Calculated properties

| crystal | symmetry | case | measured | method | electron affinity [eV] |
|---|---|---|---|---|---|
| orthorhombic BaNiO₂(111) slab | Cmcm | a half layer of Ba termination above O, from the bulk band edges | - | r2SCAN+U | 1.58 |
| Al2AsP | P-4m2 | (112) surface, ending in Al2AsP over Al2AsP, from the bulk band edges | - | DFT-r2SCAN | 4.15 |
| ZnIn3AsTe4 | P1 | (2-10) surface, ending in Te over ZnIn3AsTe3, from the bulk band edges | - | r2SCAN+rVV10 | 4.36 |
| alpha-SrTa₂O₆(100) slab | - | 2 O termination above Sr, from the bulk band edges | - | DFT-r2SCAN | 3.09 |
| monoclinic C₄H₈Cl₂NpO₃(001) slab | C2/c | HCl termination above H, from the bulk band edges | - | DFT-HSE06 | 5.45 |
| B1 MgS(100) slab | - | MgS termination above MgS, from the bulk band edges | - | DFT-HSE06 | 2.17 |
| CuAlGeS4 | I-4 | (001) surface, ending in Ge over 2 S, from the bulk band edges | - | DFT-r2SCAN | 3.32 |
| cubic Ga₄As₃P(100) slab | P-43m | a half layer of Ga termination above 2 As, from the bulk band edges | - | DFT-r2SCAN | 3.53 |
| tetragonal TaMo₂O₆(100) slab | P4₂nm | 3 O termination above TaMo₂, from the bulk band edges | - | r2SCAN+U | 5.27 |
| tetragonal Cu₂GaBSe₄(102) slab | I-4 | Se termination above Cu₂GaBSe₂, from the bulk band edges | - | DFT-r2SCAN | 3.82 |
| tetragonal Sr₄CaO₅(310) slab | I4/m | Sr₄CaO₅ termination above Sr₄CaO₅, from the bulk band edges | - | DFT-HSE06 | -0.25 |
| SiO2 | P6222 | (10-11) surface, ending in O over Si, from the bulk band edges | SiO2 (amorphous): electron affinity = 0.9 eV (300 K, approximate) | DFT-HSE06 | 1.51 |
| hexagonal La₃CuSnS₇(11-20) slab | P6₃ | La termination above La and 2 S, from the bulk band edges | - | DFT-HSE06 | 1.75 |
| orthorhombic In₂Te₂S(130) slab | Imm2 | In termination above Te, from the bulk band edges | - | DFT-HSE06 | 4.73 |
| TiS3 | P21/m | (10-1) surface, ending in S over 2 S, from the bulk band edges | - | DFT-HSE06 | 4.62 |
| monoclinic SbAsO₄(001) slab | P2₁/m | Sb termination above 2 O, from the bulk band edges | - | r2SCAN+rVV10 | 2.65 |
| urusovite (CuAlO(AsO₄)) | - | (100) face, Cu termination above O, from the bulk band edges | - | DFT-HSE06 | 4.78 |
| L-LiTa₃O₈(10-1) slab | - | O termination above 2 O and O, from the bulk band edges | - | DFT-HSE06 | 4.76 |
| monoclinic NaNbO₂F₂(10-1) slab | P2₁/c | a half layer of F termination above a half layer of F and O, from the bulk band edges | - | DFT-r2SCAN | 4.78 |
| ilmenite-type ZnSiO₃(0001) slab | R-3 | Zn termination above 3 O, from the bulk band edges | - | DFT-HSE06 | 0.92 |
| monoclinic BaCoF₄(010) slab | Cc | F termination above F and Ba, from the bulk band edges | - | r2SCAN+U | 2.45 |
| calcium-ferrite-type CaGa₂O₄(001) slab | Pnma | O termination above O and 2 Ga, from the bulk band edges | - | DFT-r2SCAN | 1.52 |
| orthorhombic Ag₂FeSnSe₄(110) slab | Pmn2₁ | Sn termination above Se, from the bulk band edges | - | DFT-HSE06 | 5.05 |
| orthorhombic Mg₃VO₄(010) slab | Cmmm | Mg₂O₂ termination above MgVO₂, from the bulk band edges | - | r2SCAN+U | -0.08 |
| tetragonal Ta₂Co₂AlSb(101) slab | I-42d | a half layer of Co termination above TaSb, Co and TaAl, from the bulk band edges | - | DFT-r2SCAN | 3.47 |
| rhombohedral TiVO₃(01-12) slab | R-3 | O termination above O and TiV, from the bulk band edges | - | r2SCAN+U | 2.80 |
| monoclinic BiCuMgS₃(10-1) slab | P2₁/m | Bi termination above S, from the bulk band edges | - | DFT-HSE06 | 2.89 |
| tetragonal Ba₂CaWO₆(110) slab | I4/m | O termination above 2 Ba, from the bulk band edges | - | DFT-HSE06 | 0.81 |
| kermesite (Sb₂OS₂) | - | (1-10) face, S termination above a half layer of Sb, SbO and S, from the bulk band edges | - | DFT-HSE06 | 4.22 |
| Cu2TiS3 | C2/m | (40-1) surface, ending in CuS over S, from the bulk band edges | - | DFT-HSE06 | 4.66 |
| In8As7P | F-43m | (100) surface, ending in half a plane of In over As3P, from the bulk band edges | - | r2SCAN+rVV10 | 4.55 |
| BaGa2O4 | P6322 | (10-10) surface, ending in Ba2O2 over Ga2O3, from the bulk band edges | - | DFT-HSE06 | 1.40 |